87R-SiC, under uniaxial strain of -0.75% in the [11̄00] direction by HSE06 -> calculated smallest direct gap 4.087 eV, energy relative to the unstrained cell 0.902 meV/atom, uniaxial stress, positive in tension -3.755 GPa; vs measured: unstrained SiC (3C, F-43m): smallest direct gap = 6.0 eV (298 K)
zincblende CdSe by AM05 -> calculated smallest direct gap 0.555 eV; vs measured: band gap = 1.7 eV (sphalerite, 300 K, direct)
Li4B4TeSSe6 (space group P1) by HSE06 -> calculated smallest direct gap 2.716 eV
URbO₃Cl (space group P2₁/m), under uniaxial strain of +1% in the [100] direction by SOGGA11-X -> calculated smallest direct gap 6.245 eV
Ta₂HgO₆ (space group P4₂/mnm), (001)-plane biaxial strain: +3%, cell clamped out of plane by HSE06 -> calculated smallest direct gap 3.518 eV, energy relative to the unstrained cell 27.22 meV/atom, mean in-plane stress, positive in tension 11.07 GPa
zircon-type YbAsO₄, +3% uniaxial deformation along [001], cell otherwise fixed by HSE12 (remark: 4f levels left out) -> calculated smallest direct gap 6.270 eV
Bi₂Ba₂O₅ (space group P2₁/c), pressure: 3 GPa by r2SCANh -> calculated smallest direct gap 2.935 eV
C12H10N2Te2 (space group P1), at 4.5 GPa by HSE06+D3(BJ) -> calculated smallest direct gap 2.174 eV